Compound & Symmetry & Functional & Remark & Frequency of the lowest Γ-point optical mode (negative values denote imaginary frequencies) [1/cm] \\
\hline
HfTiFe4 & F-43m, cubic & r²SCAN & doubtful & 151.9 \\